AuAsO2 (space group P21/m), ε_biax = +1.6% in the (001) plane / PBEsol / volume per atom: 14.7 A^3/atom
ordered ZnSe0.5Te0.5 (space group P-4m2), [001] axis strained uniaxially by +0.5% / CHGNet 0.3.0 (machine-learned potential) / energy relative to the unstrained structure: 0.077 meV/atom / stress along the uniaxial loading direction (positive for tension): 0.168 GPa
Sc3In2Al2N7 (space group R-3m), ε_biax = -2% in the (0001) plane / PBEsol / volume per atom: 10.4 A^3/atom
ordered Pb2GeSe0.5Te2.5 (space group P3m1) / PET-OMat-S (machine-learned potential) / lowest optical phonon frequency at Γ (imaginary shown as negative): 11.74 1/cm
Pb3Sn3S4Se2 (space group P3m1), [0001] axis strained uniaxially by +1% / HSE06 / calculated Eg: 0.49 eV
AgIn2GaF6 (space group P-3m1) / r2SCAN / volume per atom: 18.1 A^3/atom
Ga3Al4Sb7 (space group I-4m2) / PET-MAD-S 1.6+D3(BJ) (machine-learned potential) / lowest optical phonon frequency at Γ (imaginary shown as negative): 35.41 1/cm / directionally averaged lattice thermal conductivity κL at 300 K: 30.65 W m⁻¹ K⁻¹ / lattice thermal conductivity perpendicular to the c axis at 300 K: 34.66 W m⁻¹ K⁻¹ / lattice thermal conductivity (κxx + κyy + κzz)/3 at 300 K with one isotope per element: 31.16 W m⁻¹ K⁻¹
Pb4CdSe2Te3 (space group R3m) / PBEsol / calculated smallest valence-to-conduction band gap at the same k-point: 0.568 eV
FeNiO3 (space group R-3) / PBEsol+SOC / total magnetic moment per atom: 0.30 μ_B/atom
LiSO3F (space group C2/m), +1.5% biaxial strain in the (001) plane / r2SCAN+D3(BJ) / maximum first-shell F–neighbour separation r_max: 1.572 angstrom / (001) out-of-plane strain: -0.652 %
Cs2ZnGeCl6 (space group Fm-3m) / vdW-DF3-opt1 / volume per atom: 26.3 A^3/atom
SrAg2Ga (space group R-3m), [1-100] axis strained uniaxially by -1.6% / BLYP / electronic density of states near the Fermi level (within about 0.2 eV): 0.519 states/eV per atom / average band velocity magnitude at EF: 6.509 10⁵ m/s